Compound & System & Functional & Remark & Result \\
\hline
Ru(0001) surface, no adsorbates or surface termination groups & reaction AlMe2* → AlMe* + Me* (further dissociation; following AlMe3 → AlMe2* + Me*; the grafted Al is bonded to three Ru of the surface), 1.01 nm² slab cell & r²SCAN+rVV10 & not checked against measurements; a ligand had already left the adsorbed group, unlike in the equation; the starting fragment isn't quite the equation's; the surface rearranged as it relaxed & reaction energy (to the product, at the best site found) 0.33 eV \\
surface reaction MoCl_ad → Mo_ad + Cl_ad on Si/Mo(110) (Si precoverage 14.3 atoms nm⁻²) & simulation cell of 1.12 nm² in the surface plane & optB88-vdW//rev-vdW-DF2 & this method puts whole depositions too far uphill; the surface itself rearranges & reaction energy (each species adsorbed separately) 0.12 eV \\